DFT results

| Compound | Symmetry | Theory | Compression modulus [GPa] |
|---|---|---|---|
| Rb4HCl3 | P4/mmm, no. 123 | DFT (PBEsol) | 16 |